DFT (r2SCAN) predicts that Br hopping between interstitial positions in hexagonal BN (space group P63/mmc, No. 194) (q=-1) has an energy barrier for migration within the (0 0 1) plane of 0.17 eV.
RPA+ on HSE06's orbitals gives N hopping between interstitial positions in monoclinic HfO2 (q=+3) (remark: In earlier runs, with structures that HSE06 relaxed itself, its barrier was 1.56 eV, so r2SCAN's may not suit this or the later methods; this method missed its lab check) a (1 0 0) in-plane migration barrier of 1.68 eV.